formula  space group  system  method  remark  result
ZnO  -  Si diffusing interstitially, 4+ charge state  RPA+ on HSE06's orbitals  this method missed its lab check  migration barrier (within the (0 0 1) plane) 2.63 eV
Ag2GaBS4  I-4  (102) surface, ending in 2 S over Ag2GaBS, from the bulk band edges  r2SCAN  -  ionization potential 6.0 eV
La2Ti2O7  P21  interstitial La  HSE06  -  zero phonon line (hole capture at charge +2) 3.69 eV; relaxation energy (hole capture at charge +2) 1.07 eV; mean phonon energy (hole capture at charge +2) 75 meV; lower bound on the Huang Rhys factor (hole capture at charge +2) 14.3; classical barrier to nonradiative capture (hole capture at charge +2) 1.61 eV; emission peak if radiative (hole capture at charge +2) 2.62 eV
NiRh4Al3(101) slab  No. 123  outermost layer half a layer of Al, subsurface 2 Rh  r2SCAN  -  moment within spheres of topmost atoms (Ni) 0.92 μB
Hg2(AsO4)F  C2/c  Si on As's site  DD-RSH-CAM  further charges may be stable  transition level above valence band (0/-1) 1.56 eV; transition level below conduction band (0/-1) 2.19 eV
Ta4MoC4(101) slab  No. 87  outermost layer Ta, subsurface C and Ta  r2SCAN  -  outer atoms move out from slab middle (Ta) -0.19 Å
KScMo2O8(10-10) slab  No. 164  outermost layer O (out of MoO2), subsurface MoO (out of MoO2) and 2 O  r2SCAN  -  outer atoms move out from slab middle (O) -0.12 Å
YCo4B  P6/mmm  (10-11) surface, ending in Co over Co and 2 Co  r2SCAN  -  work function 4.6 eV
HfSiO4  No. 141  Al–N defect pair (AlSi–NO)  HSE06  Al_Si–N_O(+6) has rearranged away from the named sites; Al_Si–N_O(+6) may not be converged  net spin moment (charge +6) 0 μB
Rb2Pb(SeO4)2(10-11) slab  No. 166  outermost layer half a layer of Pb, subsurface Rb  r2SCAN  -  outer atoms move out from slab middle (Pb) -0.60 Å
BaZrN2  No. 129  N self-interstitial (N_{i})  r2SCAN with HSE06 band edges  -  zero phonon line (hole capture at charge 0) 1.14 eV; relaxation energy (hole capture at charge 0) 0.55 eV; mean phonon energy (hole capture at charge 0) 114 meV; classical barrier to nonradiative capture (hole capture at charge 0) 0.16 eV
SrCaF4  No. 166  F self-interstitial (F_{i})  r2SCAN with HSE06 band edges  -  transition level above valence band (+1/0) 0.91 eV; transition level below conduction band (+1/0) 8.13 eV; transition level above valence band (0/-1) 1.97 eV; transition level below conduction band (0/-1) 7.07 eV